hybrid DFT (HSE06) gives the (10-11) surface plane of rhombohedral Pd3S2 [R32] (13.1-Å-thick slab) a mean density of states in a window of roughly ±0.2 eV centred on EF of 0.325 states/eV per atom.

r2SCAN+SOC gives tetragonal Co2Ga2Sr [I4/mmm] a mean density of states in a window of roughly ±0.2 eV centred on EF of 0.355 states/eV per atom.

DFT (PBEsol) predicts that the (100) surface plane of tetragonal AsScSr [P4/nmm] (10.6-Å-thick slab) has a mean density of states in a window of roughly ±0.2 eV centred on EF of 0.848 states/eV per atom.

optB86b-vdW gives the (111) surface of alpha′-Ag3In [Pm-3m] (7.2 Å film) (remark: doubtful: the k-mesh, or the interpolation on it, may be too coarse) a mean density of states in a window of roughly ±0.2 eV centred on EF of 0.533 states/eV per atom.

DFT (r2SCAN) predicts that rhombohedral Fe4Mn2Ni [R-3m] has a mean density of states in a window of roughly ±0.2 eV centred on EF of 1.442 states/eV per atom, an isotropic shear modulus μ (Hill approximation) of 154.3 GPa, a Young's modulus E in the Hill approximation of 395.1 GPa, a C11 of 569.6 GPa, a C12 of 203.9 GPa and a C13 of 135.1 GPa.

BEEF-vdW gives the (101) surface of Ta4W5 [I4/mmm] (12.1 Å film) a mean density of states in a window of roughly ±0.2 eV centred on EF of 0.822 states/eV per atom.

DFT (r2SCAN) predicts that the (001) surface of Cu7GaAl4 [P-1] (19.0 Å film) has a mean density of states in a window of roughly ±0.2 eV centred on EF of 0.281 states/eV per atom.

AM05 predicts that the (11-20) surface plane of hexagonal BiIn [P-6m2] (15.4-Å-thick slab) has a mean density of states in a window of roughly ±0.2 eV centred on EF of 0.433 states/eV per atom.

hybrid DFT (HSE06) gives the (10-10) surface plane of hexagonal Ca3GeIn3Pd2 [P-62m] (6.6-Å-thick slab) (remark: doubtful) a mean density of states in a window of roughly ±0.2 eV centred on EF of 0.443 states/eV per atom.

vdW-DF3-opt1 gives the (101) surface plane of tetragonal PtRu2Ti3 [P4/mmm] (11.7-Å-thick slab) a mean density of states in a window of roughly ±0.2 eV centred on EF of 0.839 states/eV per atom.

DFT (r2SCAN) gives the (010) surface of TiTaW2 [Imm2] (9.0 Å film) a mean density of states in a window of roughly ±0.2 eV centred on EF of 0.954 states/eV per atom.

GAM gives a (100) thin film of Pd2Zn5 (thickness ~13 Å, Mg replacing the outermost Zn atoms) a mean density of states in a window of roughly ±0.2 eV centred on EF of 0.379 states/eV per atom.

vdW-DF2 predicts that a (100) film of Sc2Ni2In (about 7 Å thick (on the ordered crystal's own axes), with Fe for the outermost Ni) has a mean density of states in a window of roughly ±0.2 eV centred on EF of 1.180 states/eV per atom, a degree of spin polarisation around EF of -35.77 % and a maximum atom-resolved spin moment of 2.302 μ_B.

DFT (PBEsol) predicts that monoclinic Mo3W4 [C2/m] has a mean density of states in a window of roughly ±0.2 eV centred on EF of 0.519 states/eV per atom.

DFT (PBEsol) gives the (001) surface plane of orthorhombic ordered HfTa0.5Nb0.5Ge [Immm] (22.0-Å-thick slab) a mean density of states in a window of roughly ±0.2 eV centred on EF of 0.607 states/eV per atom.

DFT (r2SCAN) gives the (100) surface plane of orthorhombic BaGeNi [Pnma] (11.7-Å-thick slab) a mean density of states in a window of roughly ±0.2 eV centred on EF of 0.745 states/eV per atom.

vdW-DF2 gives Ta2MoCrN4 [P-6m2] a mean density of states in a window of roughly ±0.2 eV centred on EF of 0.449 states/eV per atom.

r2SCAN+SOC predicts that Ba2CaAu [R3m] has a mean density of states in a window of roughly ±0.2 eV centred on EF of 1.154 states/eV per atom and an average Fermi velocity of 2.178 10⁵ m/s.

WC gives the (001) surface of Y2Al3Si2 [C2/m] (19.3 Å film) a mean density of states in a window of roughly ±0.2 eV centred on EF of 0.427 states/eV per atom.

hybrid DFT (HSE06) predicts that the (101) surface plane of D8m Si3V5 (8.4-Å-thick slab) has a mean density of states in a window of roughly ±0.2 eV centred on EF of 0.422 states/eV per atom.

r2SCAN+rVV10 predicts that the (10-11) surface plane of rhombohedral Co2Ir2Ru [R-3m] (9.1-Å-thick slab) has a mean density of states in a window of roughly ±0.2 eV centred on EF of 1.110 states/eV per atom, a degree of spin polarisation around EF of -17.11 % and a maximum atom-resolved spin moment of 2.177 μ_B.

DFT (PBEsol) predicts that a (100) film of CaInN (about 11 Å thick (on the ordered crystal's own axes)) has a mean density of states in a window of roughly ±0.2 eV centred on EF of 0.155 states/eV per atom.

DFT (r2SCAN) gives the (110) surface plane of orthorhombic Ga4PtY [Cmcm] (8.1-Å-thick slab) a mean density of states in a window of roughly ±0.2 eV centred on EF of 0.445 states/eV per atom.

hybrid DFT (HSE06) predicts that monoclinic Cu4Pt3 [C2/m] has a mean density of states in a window of roughly ±0.2 eV centred on EF of 0.334 states/eV per atom.

HSE12s gives the (001) surface plane of tetragonal ordered Ta0.2Nb0.8 [I4/m] (9.8-Å-thick slab) a mean density of states in a window of roughly ±0.2 eV centred on EF of 0.723 states/eV per atom.

HSE12s gives the (100) surface plane of monoclinic Au6RhZr2 [C2/m] (12.0-Å-thick slab) a mean density of states in a window of roughly ±0.2 eV centred on EF of 0.513 states/eV per atom.

r2SCAN+D3(BJ)-ATM predicts that the (100) surface plane of CrB-type BNb (6.6-Å-thick slab) has a mean density of states in a window of roughly ±0.2 eV centred on EF of 0.639 states/eV per atom.

vdW-DF gives the (101) surface plane of tetragonal Au4RhY5 [P4/mmm] (10.3-Å-thick slab) (remark: doubtful) a mean density of states in a window of roughly ±0.2 eV centred on EF of 0.751 states/eV per atom.

r2SCAN+SOC predicts that the (11-20) surface plane of rhombohedral CuLaRhZn [R3m] (8.5-Å-thick slab) has a mean density of states in a window of roughly ±0.2 eV centred on EF of 0.567 states/eV per atom.

DFT (PBEsol) predicts that the (10-10) surface plane of hexagonal Ca3In3Pt2 [P-62m] (6.4-Å-thick slab) (remark: doubtful) has a mean density of states in a window of roughly ±0.2 eV centred on EF of 0.774 states/eV per atom.

vdW-DF2 gives the (110) surface plane of monoclinic C5V6 [C2/m] (4.2-Å-thick slab) a mean density of states in a window of roughly ±0.2 eV centred on EF of 0.876 states/eV per atom.

DFT (r2SCAN) gives MgAgCu2 [I4/mmm] a mean density of states in a window of roughly ±0.2 eV centred on EF of 0.285 states/eV per atom and an average Fermi velocity of 11.91 10⁵ m/s.